Task: estimate the DFT-PBEsol result for ordered Hf₀.₅Zr₀.₅S₂ (P2/m, #10) (-2% equibiaxial strain in (100)).
Answer: computed direct band gap 0.750 eV

Q: What does DFT-r2SCAN give for Mo₂W (P-3m1, #164)?
A: The average DOS within approximately ±0.2 eV of the Fermi level is 0.501 states/eV per atom.

Q: What does DFT-PBE give for Pt3Zn3AlSn (Amm2)?
A: The density is 12.04 g/cm³, the mean distance to the closest neighbouring atom is 2.621 Å, the lattice parameter a is 4.224 Å, the b-axis length is 7.322 Å, the c lattice constant is 8.268 Å and the average distance from the Al site to its 10 nearest neighbors is 2.760 Å.

Q: What does MACE-MPA-0 (machine-learned potential) give for Cd₂CuMn (P4/mmm, #123)?
A: The incompressibility is 81 GPa.

Q: What does PET-OMAD-S+D3(BJ) (machine-learned potential) give for Sc₂GaInN₄ (P-42m, #111) (constrained to the InGaAl₂N₄ lattice) (remark: without LO-TO splitting)?
A: The maximum zone-center phonon frequency (no LO-TO splitting) is 766 1/cm.

Q: What does DFT-r2SCAN give for BiScO₃ (R3c, #161)?
A: The lattice parameter a is 5.759 Å, the c lattice constant is 14.42 Å, the density is 7.264 g/cm³ and the mean distance to the closest neighbouring atom is 2.107 Å.

Q: What does DFT-r2SCAN give for hafnium nitride (Fm-3m, #225) (constrained to the TiN lattice)?
A: The average DOS within approximately ±0.2 eV of the Fermi level is 0.238 states/eV per atom and the mean magnitude of the group velocity on the Fermi surface is 13.20 10⁵ m/s.

Q: What does DFT-r2SCAN give for SrGa2Se4 (Cccm) (+2.4% biaxial strain in the (010) plane)?
A: The d_max from Ga to its first coordination shell is 2.454 Å and the strain along the (010) plane normal is -1.378 %.